Computed values

interstitial H near the interface of SiO2 on Si(001) under 1.5% biaxial compression, 8.3 Å into the Si from interface 1, bonded to 2 Si at charge +1, bonded to 1 Si at charge -1
functional: HISS
remark: one site in one model; shallow levels aren't counted
charge state of lowest formation energy with EF at the silicon valence band edge: 1 e
stable charge q with the Fermi energy at the bottom of the Si conduction band: -1 e

O vacancy near the interface of HfO₂/SiO₂ on the (001) surface of Si, 2.7 Å into the amorphous HfO2 from interface 2, the first interface of SiO2 with HfO2, at a site bonded to 3 Hf
functional: TASK
remark: one site in one model; shallow levels aren't counted; a lower structure may be missing
charge state of lowest formation energy with EF at the silicon valence band edge: 2 e
stable charge q with the Fermi energy at the bottom of the Si conduction band: 0.00 e

regular Si-Si bond with added F near the interface of Si4O5N2 on Si(001), 1.0 Å into the Si from interface 1
functional: HISS
remark: one site in one model; shallow levels aren't counted; the defect moves or rebonds away from this site
charge state of lowest formation energy with EF at the silicon valence band edge: 1 e
stable charge q with the Fermi energy at the bottom of the Si conduction band: -1 e

interstitial H near the interface of Hf0.5Zr0.5O2/SiO2 on Si(001), 2.8 Å into the amorphous SiO2 from interface 3, the second interface of SiO2 with Hf0.5Zr0.5O2, bonded to 1 O at charge +1, bonded to 1 Hf at charge -1
functional: r2SCAN meta-GGA
remark: one site in one model; shallow levels aren't counted
charge state of lowest formation energy with EF at the silicon valence band edge: 1 e
stable charge q with the Fermi energy at the bottom of the Si conduction band: -1 e